Calculated properties

## cubic SrHfO3 (Pm-3m)
DFT-PBEsol results
volume: 13.9 Å3/atom

## Hf₃PtS₃Se₅ (P3m1)
vdW-DF-C09 results
volume: 22.7 Å3/atom